Computed values

Formula & Symmetry & System & experimental value & Method & Remark & Result \\
\hline
YTl2GaSe4 & P2/m & - & - & PET-OMat-S (machine-learned potential) & - & energy of formation -0.86 eV/atom \\
RhRu2Al6 & C2/m & pressurized to 15 GPa & - & MACE-MPA-0 (machine-learned potential) & - & volume 15.4 Å³/atom \\
SbTaBi2I2 & P-6m2 & - & - & PBE+D3(BJ) & - & energy of formation 0.11 eV/atom \\
SnSi4C5 & P3m1 & -1.2% (0001) biaxial strain & - & DFT (PBE) & - & volume 11.4 Å³/atom \\
Si4Ge3C & Pm & - & - & DFT (PBE) & - & density of states within about 0.2 eV of the Fermi level 0.133 states/eV per atom \\
PtMnO2 & P4/mmm & - & - & DFT (PBE) & - & density of states within about 0.4 eV of the Fermi level 0.381 states/eV per atom; largest spin moment on one atom 4.419 μB \\
WMoP2I2 & P-6m2 & - & - & PET-OMat-S (machine-learned potential) & doubtful: it includes the strain energy of another functional's geometry & energy of formation 0.35 eV/atom \\
Sr2PbMoO6 & Fm-3m & at 4.5 GPa & - & DFT (PBE) & doubtful: the gap is so narrow that the bands may be inverted & mean electron mass 1.61 m_e \\
CdHgZn2Te4 & I-4 & uniaxially strained by +0.75% along [110] & - & HSE06@PBE & - & calculated smallest direct gap 1.314 eV \\
AsGaSe2Te & - & sheet & - & DFT (PBEsol) & - & lattice constant a 3.796 Å; lattice constant b 6.562 Å; mean distance to the nearest neighbour 2.615 Å; height between the outermost atoms 6.410 Å; shortest distance from Ga to its first shell of neighbours 2.575 Å; longest distance from Ga to its first shell of neighbours 2.774 Å \\
TaVS5 & I4mm & pressurized to 3 GPa & - & DFT (PBEsol) & - & density of states within about 0.2 eV of the Fermi level 0.533 states/eV per atom \\
RbCuTiN2 & P-4m2 & - & - & PET-OMat-S (machine-learned potential) & - & lowest optical phonon at the zone centre (negative if imaginary) 62.74 cm⁻¹ \\
HfNbN2 & P-6m2 & - & - & DFT (PBEsol) & - & energy of formation -1.63 eV/atom \\
HfZr2GeO8 & Amm2 & - & - & LAK & - & mean electron mass 0.64 m_e \\
Hf3NbSe8 & Pm-3m & pressurized to 4.5 GPa & - & DFT (PBEsol) & - & density of states within about 0.4 eV of the Fermi level 0.609 states/eV per atom \\
MoWS4 & - & nanosheet, uniaxial strain of +4.5% in the sheet plane, transverse to the shortest primitive vector, no Poisson relaxation & - & HSEsol & - & ionization energy 6.19 eV \\
GeSc2Te4 & I-4m2 & - & - & r2SCAN meta-GGA & - & volume 29.2 Å³/atom \\
B4N3Sb & Pmm2 & - & - & r2SCAN meta-GGA & - & density of states within about 0.2 eV of the Fermi level 0.272 states/eV per atom \\
orthorhombic CaTiO3 & Pnma & uniaxially strained by -1% along [001] & - & DFT (PBEsol) & - & energy relative to the unstrained cell 0.875 meV/atom; uniaxial stress, positive in tension -2.394 GPa \\
TaSi2CGe2 & P3m1 & pressurized to 3 GPa & - & DFT (PBEsol) & doubtful: the cells may differ in a second way, such as a distortion that only some of them made, so their differences needn't come from the stated change & volume 15.0 Å³/atom \\
Ge3Si3N8 & P31c & +1% (0001) biaxial strain & - & GLLB-SC & - & hole mass (harmonic mean over directions) 1.612 m_e \\
In & Fm-3m & - & In (A6, I4/mmm): shear modulus 3.68 GPa; In (face-centred tetragonal, I4/mmm): Young's modulus 10.8 GPa & DFT (PBE) & - & density of states within about 0.2 eV of the Fermi level 0.468 states/eV per atom; mean Fermi velocity 14.02 10⁵ m/s; shear modulus (Hill average) 2.74 GPa; Young's modulus (Hill average) 8.03 GPa; elastic constant C11 36.94 GPa; elastic constant C12 36.55 GPa \\
Sr2ZrRuO6 & I4/m & - & - & DFT (PBE) & - & volume 13.3 Å³/atom \\
MnFePdNi & Pmmm & - & - & SevenNet-l3i5 (machine-learned potential) & - & shear modulus (Hill average) 46.06 GPa; Young's modulus (Hill average) 122.3 GPa; Poisson's ratio (Hill average) 0.327; longitudinal speed of sound in a polycrystal 4.459 km/s; transverse speed of sound in a polycrystal 2.259 km/s; elastic Debye temperature 323.2 K \\